DFT results

Within r2SCAN, an O atom (bonded to 1 Ga and 3 Zn; 3.24 Å from the defect) at an O vacancy (charge +2; the missing O was bonded to 2 Ga and 1 Zn; nearest metals Ga at 1.9 Å, Zn at 1.9 Å, Ga at 2.0 Å, Zn at 3.2 Å and Zn at 3.3 Å) in amorphous InGaZnO4 (cooled at 3 K/ps) (remark: such values missed their lab check; a learned potential made the glass) is found to have a C_Q (e²qQ/h) of ¹⁷O of -3.59 MHz and an EFG asymmetry parameter η of 0.63.